Simulation summary

At the DFT-LDA level, the neutral germanium self-interstitial (Ge_{i}) in tetragonal La2ScGe2 (P4/mbm) (supercell size: 30 atoms, reference: pure elements) (remark: doubtful: it includes the strain energy of another functional's geometry) shows a formation enthalpy of -0.85 eV.

According to r2SCAN meta-GGA, a neutral Ge vacancy (site 3 of 4) in Y4Ge7 (P21) (44-atom cell, Y-rich) has a formation enthalpy of -1.20 eV.

At the HSE06 hybrid DFT level, monoclinic Zr2SeS (Pc) shows a calculated bandgap of 0.21 eV.

According to DFT (PBEsol), Al substituting for Ge in Rh3Ge2 (P-3m1) (1 in 12) has a substitution energy E_sub of -0.38 eV.

According to SOGGA, a (10-10) thin film of WCr2 (ca. 8 Å thick) has a mean density of states in a window of roughly ±0.2 eV centred on EF of 1.209 states/eV per atom.

At the DFT-LDA level, a neutral vacancy on the gallium sublattice (V_{Ga}) in cubic ScNi4Ga (F-43m) (24-atom simulation cell) shows a mean density of states in a window of roughly ±0.4 eV centred on EF of 0.784 states/eV per atom.

At the mBEEF level, neutral hydrogen at an interstitial site (H_{i}) in rhombohedral GeSi11 (R3) (48-atom simulation cell) (remark: doubtful: the moment doesn't fit the electron count, so bands are partly filled on this k-mesh) shows a cell spin magnetic moment of 0.750 μ_B and a maximum spin magnetic moment on a single atom of 0.083 μ_B.

At the BEEF-vdW level, a neutral La vacancy in La3FeAl3Si2 (P31m) (27-atom cell, from the pure elements) (remark: doubtful: it includes the strain energy of another functional's geometry) shows a formation enthalpy of 3.62 eV.

At the DD-RSH-CAM level, a Na atom occupying a Sc lattice site (site 1 of 2) in orthorhombic Sc2S3 (scandium(III) sulfide) (#70) (1 out of 16) (remark: doubtful: the moment doesn't fit the electron count, so bands are partly filled on this k-mesh) shows a calculated widest band gap in the vicinity of the Fermi level of 1.806 eV, a calculated ε(lowest unoccupied) − ε(highest occupied) of 0.000 eV, a cell spin magnetic moment of 1 μ_B and a maximum spin magnetic moment on a single atom of 0.170 μ_B. In experiments on undoped Sc2S3 (Fddd), the band gap is 2.8 eV.

At the r2SCAN meta-GGA level, the (001) surface plane of monoclinic TiTa2W4 (C2/m) (thickness t = 7.1 Å) shows a work function φ of 4.04 eV.

According to HSE06 hybrid DFT, the (101) surface plane of tetragonal Au2In (I4/mcm) (thickness t = 11.4 Å) has a mean density of states in a window of roughly ±0.2 eV centred on EF of 0.330 states/eV per atom.

According to r2SCANh, trigonal KAgReBr6 (P312) has a maximum spin magnetic moment on a single atom of 2.595 μ_B.

At the DFT (PBEsol) level, La3RhSe2 (I4/mmm) shows a lowest ω_opt(Γ) (< 0 if imaginary) of 53.02 1/cm.

At the DFT (PBEsol) level, a (10-10) thin film of Y3PtZn3Si2 (thickness: approx. 12 Å, indexing: ordered cell) shows a work function φ of 3.05 eV.

At the HSEsol level, trigonal Pb2CdSTe2 (P-3m1) shows a calculated bandgap of 0.67 eV.

According to r2SCAN+rVV10, the (11-20) surface of PtNiF2 (R-3m) (4.2 Å film) has a γ_surf of 1.22 J/m^2.

According to r2SCAN-L, the (10-10) surface plane of hexagonal SrRh2 (P63/mmc) (thickness t = 9.3 Å) has a work function φ of 2.52 eV.

At the DFT (PBEsol) level, the (10-10) surface plane of trigonal Sr6Pt2Au (P-31m) (thickness t = 12.9 Å) (remark: doubtful) shows a mean density of states in a window of roughly ±0.2 eV centred on EF of 0.511 states/eV per atom.

According to r2SCAN+rVV10, the (101) surface plane of tetragonal VWGe4 (P4/mmm) (thickness t = 9.1 Å) has a mean density of states in a window of roughly ±0.2 eV centred on EF of 0.590 states/eV per atom.

According to HSE06 hybrid DFT, the (110) surface plane of monoclinic PbHfO3 (C2/m) (thickness t = 7.5 Å) has an electron affinity (EA) of 1.89 eV.

At the DFT-LDA level, a (100) thin film of CaCuP2 (thickness: approx. 10 Å, indexing: ordered cell) shows a work function φ of 4.14 eV.

At the PET-OMat-S (machine-learned potential) level, zirconium substituting for tantalum (Zr_{Ta}) (next to 8 Co and 4 Ru) in tetragonal Ta2Ru3Co3 (P-4m2) (substituted fraction x = 1/8) shows a substitution energy E_sub of 0.25 eV.

At the rVV10 level, hafnium substituting for tantalum (Hf_{Ta}) in cubic TaCoSi (F-43m) (substituted fraction x = 1/8) shows a substitution energy E_sub of 0.26 eV.

According to BLYP, the (10-10) surface plane of trigonal Mg3RhAg2 (P-3m1) (thickness t = 11.8 Å) (remark: doubtful: it includes the strain energy of another functional's geometry) has a γ_surf of 0.79 J/m^2.